{"formula": "orthorhombic MgNa2IBr3", "sg": "Immm", "case": "at a pressure of 1.5 GPa", "xc": "r²SCAN", "median energy of the optical transitions [eV]": 8.452}
{"formula": "InAl4As4Sb", "sg": "I-4m2", "xc": "r²SCAN", "median energy of the optical transitions [eV]": 4.443}
{"formula": "monoclinic Ag3P11", "sg": "Cm", "xc": "MN15-L", "median energy of the optical transitions [eV]": 4.554}
{"formula": "tetragonal NaHS", "sg": "P4/nmm", "xc": "r2SCAN+D3(BJ)", "median energy of the optical transitions [eV]": 7.914}
{"formula": "tetragonal TiHfGe2O8", "sg": "I-4", "xc": "GGA-PBEsol", "median energy of the optical transitions [eV]": 7.173}
{"formula": "orthorhombic POCl3", "sg": "Pmn21", "case": "at a pressure of 3 GPa", "xc": "rev-vdW-DF2", "median energy of the optical transitions [eV]": 9.528}
{"formula": "ZrSe3", "sg": "P21/m", "case": "+3% biaxial strain in the (001) plane, other dimensions held", "xc": "rev-vdW-DF2", "median energy of the optical transitions [eV]": 3.653, "energy relative to the unstrained cell [meV/atom]": 15.49, "mean in-plane stress, positive in tension [GPa]": 3.301}
{"formula": "monoclinic Pb3Te2Br2", "sg": "C2/m", "xc": "r²SCAN", "median energy of the optical transitions [eV]": 3.338}
{"formula": "trigonal B4P2BiSb", "sg": "P3m1", "xc": "HLE17", "median energy of the optical transitions [eV]": 5.211}
{"formula": "InS", "sg": "Pnnm", "case": "+2.25% shear strain between [010] and [100]", "xc": "TASK", "median energy of the optical transitions [eV]": 5.571}
{"formula": "In4AlP4Sb", "sg": "Imm2", "case": "+3% biaxial strain in the (001) plane", "xc": "MS0", "median energy of the optical transitions [eV]": 4.167, "energy relative to the unstrained cell [meV/atom]": 12.60, "mean in-plane stress, positive in tension [GPa]": 2.623}
{"formula": "monoclinic ZnBe3S3Te", "sg": "Pm", "xc": "HSE06+BSE", "median energy of the optical transitions [eV]": 6.056}
{"formula": "tetragonal Zn2Mg2SSe3", "sg": "P-421m", "xc": "r²SCAN", "median energy of the optical transitions [eV]": 6.496}
{"formula": "rhombohedral SrB2PtO6", "sg": "R-3", "xc": "r²SCAN", "median energy of the optical transitions [eV]": 7.487}
{"formula": "CsNaPo", "sg": "P4/nmm", "xc": "Hartree-Fock", "median energy of the optical transitions [eV]": 10.36}
{"formula": "orthorhombic Bi2SrS4", "sg": "Cmcm", "xc": "MS-B86bl", "median energy of the optical transitions [eV]": 3.556}
{"formula": "orthorhombic TaLu2LaO7", "sg": "Cmcm", "case": "(001) biaxial strain, ε = +1.5%", "xc": "GGA-PBEsol", "median energy of the optical transitions [eV]": 8.244, "energy relative to the unstrained cell [meV/atom]": 5.189, "mean in-plane stress, positive in tension [GPa]": 4.461}
{"formula": "gamma-TeO2", "sg": "P212121", "case": "uniaxially strained by -2% along [001]", "xc": "HSE06+BSE", "median energy of the optical transitions [eV]": 6.183}
{"formula": "gamma-Si3N4", "sg": "Fd-3m", "xc": "GGA-PBEsol", "median energy of the optical transitions [eV]": 9.956}
{"formula": "tetragonal HgPb4SeTe4", "sg": "I4/mmm", "xc": "r²SCAN", "median energy of the optical transitions [eV]": 2.221}
{"formula": "zincblende BN", "case": "+3.6% shear deformation between [110] and [001]", "xc": "v2-sregTM", "median energy of the optical transitions [eV]": 12.63}
{"formula": "Pb3ZnTe4", "sg": "P-43m", "xc": "r²SCAN", "median energy of the optical transitions [eV]": 3.567}
{"formula": "Cu2BiSbS2Cl4", "sg": "Amm2", "xc": "BEEF-vdW", "median energy of the optical transitions [eV]": 4.345}
{"formula": "tetragonal BiOBr", "case": "(001) biaxial strain, ε = -1.5%", "xc": "G0W0+BSE", "median energy of the optical transitions [eV]": 5.643}
{"formula": "orthorhombic TlK2PO4", "sg": "Imm2", "xc": "r²SCAN", "median energy of the optical transitions [eV]": 9.750}
{"formula": "tetragonal AlLuZnSe4", "sg": "I-4", "case": "at a pressure of 1 GPa", "xc": "r²SCAN", "median energy of the optical transitions [eV]": 5.467}
{"formula": "ZnTe", "sg": "P42/mnm", "xc": "r2SCAN+D3(BJ)", "median energy of the optical transitions [eV]": 4.804}
{"formula": "Hg3ZnS3Te", "sg": "Pm", "xc": "r²SCAN", "median energy of the optical transitions [eV]": 3.644}
{"formula": "rhombohedral AlBiF6", "sg": "R-3", "xc": "HSE06+BSE", "median energy of the optical transitions [eV]": 8.931}
{"formula": "chalcopyrite AlAgSe2", "case": "uniaxially strained by +0.5% along [001]", "xc": "r²SCAN", "median energy of the optical transitions [eV]": 5.845, "energy relative to the unstrained cell [meV/atom]": 0.053, "uniaxial stress, positive in tension [GPa]": 0.142}
{"formula": "orthorhombic GeS", "sg": "Pmma", "xc": "r2SCAN+D3(BJ)", "remark": "doubtful", "median energy of the optical transitions [eV]": 4.525}
{"formula": "tetragonal InCuBa2O3S", "sg": "P4/nmm", "case": "+1.5% shear deformation between [110] and [001]", "xc": "GGA-PBEsol", "median energy of the optical transitions [eV]": 5.873, "shear stress [GPa]": 0.663}